First-principles data

initially bare Cu(111), then modified (added N: 6.1 per nm²), recoil ejection of N from the surface, kick along the outward normal to the N atom, which has 4 N-Cu bonds to the surface and lies 0.16 Å below the highest atom, 0.66 nm² cell at 0 K / DFT (r2SCAN) (remark: this method missed its lab check on differences between elements' cohesive energies) / energy to remove a neutral N atom to infinity without relaxation: 5.35 eV